Simulation summary

With learned potential, on a structure that it relaxed and DFT didn't, we obtain for the (1 1 0) facet of γ-Ag$_{9}$In$_{4}$ a S adsorption energy from a machine-learned potential (geometry optimized with that potential, not DFT) of -0.98 eV.
With r2SCAN+rVV10, we obtain for Cs2WO(O2)F4 (P1) a cell volume per atom of 17.8 A^3/atom.
With r2SCAN meta-GGA, we obtain for GdSc$_{3}$S$_{6}$ (P2$_{1}$/m, #11) (remark: the magnetic order is undecided) a net magnetization of 0.70 Bohr magnetons per atom.
Calculations on Mg2CdS3 (P-3m1) (ion: Mn2+) with r2SCAN+U, scaled to measurement yield a photoluminescence (PL) emission energy of divalent manganese from r2SCAN with a Hubbard U correction of 1.88 eV.
With r2SCAN+rVV10, we obtain for the (0 1 1) facet of In$_{3}$GaSe$_{3}$ (Pnnm, #58) a surface energy per unit area of 0.46 J m⁻².
Calculations on Nb$_{3}$Ag (C2/m, #12) with r2SCAN meta-GGA yield a ΔE$_{f}$ of 0.02 eV/atom.
Calculations on YGe$_{2}$ (Cmcm, #63) with r2SCAN meta-GGA yield a ΔE$_{f}$ of -0.66 eV/atom.
Calculations on Li$_{2}$MgPd$_{2}$ (I4/mmm, #139) with r2SCAN meta-GGA yield a modulus of elasticity in shear of 30 GPa and a Young's modulus (Y) of 74 GPa.